Calculations on a β-Ta(100) slab (P42/mnm, #136) with PBEsol yield a surface formation energy of 2.89 J/m^2. In the lab, Ta (Im-3m) shows a mean surface energy of 2.5 J/m² (solid at melting point).